Compound & Functional & Remark & Result & lab value \\
\hline
1L-InSe in contact with Ir (100) & r2SCAN+rVV10 with HSE06 band edges & this method failed a lab check: a barrier's change between two contacts, against spectra & E_c − E_F at the interface 0.755 eV; E_F − E_v at the interface 1.657 eV & - \\
MgAg (111) on NaYS₂ (0001) & r2SCAN+rVV10 with HSE06 band edges & this method failed a lab check: a barrier's change between two metals on one substrate & E_c − E_F at the interface 0.65 eV; E_F − E_v at the interface 2.53 eV & - \\
TaN on CdS(0001) & r2SCAN with HSE06 band edges & this method failed a lab check: a barrier's change between two contacts on one III–V crystal; this method failed a lab check: a barrier's change between two nitrides or other such compounds on Si or Ge & E_c − E_F at the interface 0.09 eV; E_F − E_v at the interface 2.08 eV & - \\
Re₂P contact to Ga₂AsSb (001) & r2SCAN with HSE06 band edges & this method failed its lab check & E_c − E_F at the interface -0.01 eV; E_F − E_v at the interface 0.42 eV & - \\
YH₂ contact to 6H-SiC (000-1) & r2SCAN with HSE06 band edges & this method failed its lab check & E_c − E_F at the interface 1.68 eV; E_F − E_v at the interface 1.23 eV & - \\
ZrGa₂ contact to 6H-SiC (0001) & r2SCAN with HSE06 band edges & this method failed its lab check & E_c − E_F at the interface 1.11 eV; E_F − E_v at the interface 1.80 eV & - \\
Cmcm YGe(001) on Cmc21 SrBi2Ta2O9(100) & r2SCAN+rVV10 with HSE06 band edges & this method failed a lab check: a barrier's change between two metals on one substrate & E_c − E_F at the interface 0.63 eV; E_F − E_v at the interface 3.10 eV & - \\
Er₃Si₅ contact to Si (110), with Sn segregated at the interface & r2SCAN with HSE06 band edges & this method failed its lab check; 4f levels left out & E_c − E_F at the interface 0.59 eV; E_F − E_v at the interface 0.53 eV & - \\
1L-ZrS₂ in contact with TiTe₂ & r2SCAN+rVV10 with HSE06 band edges & this method failed a lab check: a barrier's change between two contacts, against spectra & E_c − E_F at the interface 0.284 eV; E_F − E_v at the interface 1.702 eV & - \\
ScIn3 on Ge(111) & r2SCAN with HSE06 band edges & this method failed its lab check & E_c − E_F at the interface 0.60 eV; E_F − E_v at the interface 0.05 eV & - \\
P-62m Pd2Ge(10-11) on P42/mnm MnF2(110) & r2SCAN+rVV10 with HSE06 band edges & this method failed a lab check: a barrier's change between two metals on one substrate & E_c − E_F at the interface 2.42 eV; E_F − E_v at the interface 2.40 eV & - \\
TaNi₃ (001) on WS₂ (0001) & r2SCAN+rVV10 with HSE06 band edges & this method failed a lab check: a barrier's change between two metals on one substrate & E_c − E_F at the interface 0.70 eV; E_F − E_v at the interface 0.80 eV & - \\
Ir (001)/Ti-terminated orthorhombic perovskite-structured CaTiO₃ (010) stack & r2SCAN+rVV10 with HSE06 band edges & - & E_c − E_F at the interface 0.89 eV & - \\
Cu (001)/rock salt-structured MgO (110) stack & r2SCAN+rVV10 with HSE06 band edges & - & E_c − E_F at the interface 3.08 eV & - \\
Ru (0001)/rock salt-structured LiCl (001) stack & r2SCAN+rVV10 with HSE06 band edges & - & E_c − E_F at the interface 3.62 eV & - \\
Ir (111)/B-type pentoxide-structured Ta₂O₅ (110) stack & r2SCAN+rVV10 with HSE06 band edges & - & E_c − E_F at the interface 2.17 eV & - \\
Pd₃P contact to c-BN (110) & r2SCAN with HSE06 band edges & this method failed its lab check & E_c − E_F at the interface 3.04 eV; E_F − E_v at the interface 2.74 eV & - \\
Sn on GaAs(110) & r2SCAN with HSE06 band edges & this method failed a lab check: a barrier's change between two contacts on one III–V crystal; this method failed a lab check: a barrier's change between two nitrides or other such compounds on Si or Ge & E_c − E_F at the interface 0.68 eV; E_F − E_v at the interface 0.54 eV & Sn on GaAs: Schottky barrier for electrons 0.77 eV (single crystal, (110) face, n-type, clean surface, I/V) \\
ZrH contact to ZnO (000-1) & r2SCAN with HSE06 band edges & this method failed its lab check & E_c − E_F at the interface 0.44 eV; E_F − E_v at the interface 2.06 eV & - \\
ZrOs on ZnO(10-10) & r2SCAN with HSE06 band edges & this method failed its lab check & E_c − E_F at the interface -0.44 eV; E_F − E_v at the interface 2.94 eV & - \\
1L-WSSe (S side down) in contact with Mg (0001) & r2SCAN+rVV10 with HSE06 band edges & this method failed a lab check: a barrier's change between two contacts, against spectra & E_c − E_F at the interface 0.339 eV; E_F − E_v at the interface 1.591 eV & - \\
Fm-3m Ni(111) on Fm-3m GeTe(111) & r2SCAN+rVV10 with HSE06 band edges & this method failed a lab check: a barrier's change between two metals on one substrate & E_c − E_F at the interface 0.13 eV; E_F − E_v at the interface 0.15 eV & - \\
Ni₅Ga₃ contact to ZnSe (001) & r2SCAN with HSE06 band edges & this method failed its lab check & E_c − E_F at the interface 1.19 eV; E_F − E_v at the interface 1.10 eV & - \\
Mg₂La contact to AlGaSb₂ (110) & r2SCAN with HSE06 band edges & this method failed its lab check & E_c − E_F at the interface 0.25 eV; E_F − E_v at the interface 0.60 eV & - \\